Calculations on N in place of one W atom 5.1 Å below the Si-terminated tetragonal WSi2(112) surface (N relaxes off the site) with rev-vdW-DF2 yield a height of the nitrogen atom over the uppermost atoms of the pristine surface of -4.59 Å, a shift of N from its lattice site of 1.25 Å, a N–Si nearest-neighbour distance of 1.75 Å, a partial charge on N from Bader analysis of -2.29 e and a maximum relaxation distance of any host atom of 0.55 Å.
Calculations on Ir(111) with subsurface interstitial N (1.7 N atoms/nm², lowest-energy site within 2.15 Å below the surface) with rev-vdW-DF2 yield a height of the nitrogen atom over the uppermost atoms of the pristine surface of -0.39 Å, a N–Ir nearest-neighbour distance of 1.93 Å and a partial charge on N from Bader analysis of -0.81 e.
Calculations on subsurface interstitial N under the Si-terminated TaSi2(10-12) surface (1.0 N atoms/nm², most stable site up to 2.15 Å deep) with rev-vdW-DF2 yield a height of the nitrogen atom over the uppermost atoms of the pristine surface of -1.40 Å, a N–Si nearest-neighbour distance of 1.75 Å, a N–Ta nearest-neighbour distance of 2.17 Å and a partial charge on N from Bader analysis of -2.07 e.
Calculations on one nitrogen atom incorporated on the titanium sublattice of Al$_3$Ti at 4.0 Å below the aluminum-terminated (110) face (N shifts off the site during geometry optimization) with rev-vdW-DF2 yield a height of the nitrogen atom over the uppermost atoms of the pristine surface of -5.32 Å, a shift of N from its lattice site of 1.83 Å, a N–Al nearest-neighbour distance of 1.93 Å, a N–Ti nearest-neighbour distance of 1.98 Å, a partial charge on N from Bader analysis of -2.30 e and a maximum relaxation distance of any host atom of 0.21 Å.
With rev-vdW-DF2, we obtain for atomic N on the Si-terminated NiSi2(111) surface (2.0 N atoms/nm², most stable site) a height of the nitrogen atom over the uppermost atoms of the pristine surface of 1.03 Å, a N–Si nearest-neighbour distance of 1.77 Å, a N–Ni nearest-neighbour distance of 2.09 Å and a partial charge on N from Bader analysis of -1.78 e.
With rev-vdW-DF2, we obtain for N in place of one Ti atom 2.2 Å below the TiN(100) surface (N relaxes off the site) a height of the nitrogen atom over the uppermost atoms of the pristine surface of -0.50 Å, a shift of N from its lattice site of 1.70 Å, a shortest distance from the N atom to another N atom of 1.43 Å, a partial charge on N from Bader analysis of -0.96 e and a maximum relaxation distance of any host atom of 0.93 Å.
Calculations on the TS for N penetration into the Ni/Si-terminated NiSi(111) surface (axes b < a < c, 1.3 N atoms/nm², between its most stable site up to 2.15 Å deep and that 2.15 to 4.3 Å deep) with rev-vdW-DF2 (remark: a whole plane shifted sideways, so it may depend on the slab's size) yield a height of the nitrogen atom over the uppermost atoms of the pristine surface of -2.11 Å, a N–Si nearest-neighbour distance of 1.77 Å, a N–Ni nearest-neighbour distance of 1.92 Å and a partial charge on N from Bader analysis of -1.96 e.
With rev-vdW-DF2, we obtain for the Ru(10-10) slab with a single N-for-Ru substitution at 4.6 Å depth (N shifts off the site during geometry optimization) a height of the nitrogen atom over the uppermost atoms of the pristine surface of -4.58 Å, a shift of N from its lattice site of 1.03 Å, a N–Ru nearest-neighbour distance of 1.94 Å, a partial charge on N from Bader analysis of -0.81 e and a maximum relaxation distance of any host atom of 0.06 Å.